ZnInGaO4 (space group R3m), Hf on Zn's site, ordered model, charge +2, no free-carrier scattering, 1e20 defects/cm³; r²SCAN + T-matrix and Boltzmann transport (remark: this method missed its lab check on dopants that give free carriers; the defect's scattering is probably a little low; the real, disordered material conducts heat much less well); mean phonon-defect scattering rate (0.5 THz): 0.027 ns⁻¹; mean phonon-defect scattering rate (1 THz): 0.50 ns⁻¹; mean phonon-defect scattering rate (1.5 THz): 3.4 ns⁻¹; mean phonon-defect scattering rate (2 THz): 20 ns⁻¹; mean phonon-defect scattering rate (3 THz): 66 ns⁻¹; mean phonon-defect scattering rate (4 THz): 54 ns⁻¹
near-interface O dangling bond bonded to two Hf for a-HfO2 on 1L-WS2, in the amorphous HfO2, 1.2 Å away from interface 1; HSE06+D3(BJ) (remark: one site in one model; this method missed its lab check); isotropic O-17 hyperfine coupling of the atom with the most spin (charge state 0): -42.1 MHz
bare TiN(100) vs. a-SiO2, σ(OH) = 4.1 nm⁻², initial uptake of HfCl4 after the inhibitor ethanol (100 Pa; a layer with a one-molecule gap in each cell wherever it stays), precursor gas at 10 Pa; transition-state theory on rev-vdW-DF2//r²SCAN+rVV10 (no better than guessing on published processes) (remark: this method missed its lab check on sticking probabilities; first steps on ideal surfaces, not a film's selectivity; one patch of a glass that a learned potential made; the slab has a lower form; this approach missed its lab check on selectivity; uptake on TiN(100) is rough); log10 of the uptake rate on TiN(100) over that on SiO2 (150 °C): -4.0; log10 of the uptake rate on TiN(100) over that on SiO2 (250 °C): -3.7; log10 of the uptake rate on TiN(100) over that on SiO2 (350 °C): -3.2
boron- and yttrium-codoped wurtzite AlN, with 16.7% and 16.7% of cation sites occupied, respectively, zero stress, one Al32B8Y8N48 special quasirandom structure (SQS); HSE06; static permittivity perpendicular to c (at fixed strain): 10.43; static permittivity along c (at fixed strain): 12.86
gas-phase ion-pair formation e⁻ + SiMe3(NiPr2) → SiMe3⁻ + NiPr2⁺ (rearranged) + e⁻; r²SCAN-D4//ωB97X-D3(BJ) (remark: not checked against measurements); thermochemical threshold energy at 0 K: 8.12 eV
an extra Al atom in amorphous SiO2 of low density, Fermi level at mid-gap; HSE06 on r²SCAN geometries (remark: not checked against measurements; the glass is a bond-switching model; a higher charge may be more stable); most stable charge state: 1 e
Si dangling bond back-bonded to two Si and one O near the HfSiO4/Si(001) interface, 0.6 Å into the Si from interface 2, the lower (001) face of Si against HfSiO4, total charge 0, reaction: Si-H → bare Si + H in a nearby bond; r2SCAN (remark: one path at one site in one model; the products have a lower arrangement; the same calculation in HSE06 missed its lab check); reverse barrier: 0.52 eV; reaction energy (final less initial state): 2.16 eV
reaction Ru(Me-amd)2(CO)2(g) + 5 CH3CH(CH3)OH(g) → Ru(s) + 5 CH3C(CH3)O(g) + 2 CH2CO(g) + 2 N2(g) + 6 CH4(g), Me-amd: N,N'-dimethylacetamidinate; ωB97M-V with measured sublimation enthalpies (remark: this method missed its lab check); reaction enthalpy at 298 K: -0.33 eV